DFT results

compound	system	functional	total net spin on barium atoms [electrons]	total net spin on hafnium atoms [electrons]	total net spin on oxygen atoms [electrons]	total net spin on tungsten atoms [electrons]
monoclinic HfO₂	complex of a W-for-Hf substitution and a Ba-for-Hf substitution, spin-1/2 center with charge -1 and roughly C1 symmetry	HSE	0.00	0.03	0.21	0.77